Computed values

r²SCAN+rVV10 run on MnSe₅F [No. 1] finished: DOS near EF (about ±0.2 eV) = 0.174 states/eV per atom, near-EF spin polarization = 27.83 %, largest local spin magnetic moment μ_spin = 4.396 μ_B